Relaxed structures from a DFT study of the gas-phase protolysis Ti(OH)2Br2 + H2O → Ti(OH)3Br + HBr

They can include metastable forms and fragments. Learned potentials proposed many of the starting structures.

A free molecule (2 Br, 2 H, 2 O and 1 Ti atoms, singlet), relaxed in ωB97X-D3(BJ):
7
pbc="F F F"
Ti -0.137 0.052 -0.017
Br -2.057 -0.728 1.077
Br -0.786 1.807 -1.428
O 1.055 0.614 1.158
H 1.032 1.295 1.84
O 0.607 -1.246 -0.953
H 0.287 -1.795 -1.677

A free molecule (1 Br, 3 H, 3 O and 1 Ti atoms, singlet), relaxed in ωB97X-D3(BJ):
8
pbc="F F F"
Ti 0.065 -0.082 -0.256
Br 0.616 -0.794 -2.454
O -0.618 1.56 -0.329
H -0.267 2.433 -0.127
O -1.132 -1.204 0.436
H -2.083 -1.157 0.57
O 1.539 -0.08 0.743
H 1.88 -0.676 1.417

The reactants' complex (2 Br, 4 H, 3 O and 1 Ti atoms, singlet), relaxed in ωB97X-D3(BJ):
10
pbc="F F F"
Ti 0.353 -0.381 -0.226
Br -1.524 -1.75 0.419
Br 0.025 1.149 -2.06
O 1.479 0.113 1.052
H 1.235 0.794 1.693
O 1.292 -1.605 -1.067
H 1.145 -2.186 -1.821
O -0.984 1.233 0.826
H -1.216 1.864 0.126
H -1.804 0.769 1.058
